(11-20) Na2CdSTe surface (P3m1), film thickness 11.4 Å / DFT-HSE06 / calculated smallest direct gap: 2.475 eV
YNiAu (P21/c) / MACE-MPA-0 (machine-learned potential) / volume: 19 Å³/atom
SrMg4La5 (P4/mmm), substitutional Ca impurity at the La site (8-fold site), on 1 of 20 sublattice sites / HSE12s / density of states within about 0.4 eV of the Fermi level: 0.978 states/eV per atom
MgO8Cl2 (P21/c), substitutional I impurity at the Cl site, on 1 of 8 sublattice sites / DFT-r2SCAN / calculated widest gap near the Fermi level: 3.540 eV / calculated gap between filled and empty levels: 3.540 eV
Mo3N2 (R-3m), (10-11) surface, 9.8 Å film / DFT-r2SCAN / density of states within about 0.2 eV of the Fermi level: 0.568 states/eV per atom
(11-20) Zr4SnPN2 surface (P-6m2), film thickness 8.3 Å / r²SCAN+rVV10 / work function: 3.4 eV
ZrPd2Al5 (I4/mmm) / DFT-HSE06 / density of states within about 0.2 eV of the Fermi level: 0.161 states/eV per atom
Ba2SbSnP (P21/m), (100) surface, 14.7 Å film / DFT-HSE06 / electron affinity: 2.4 eV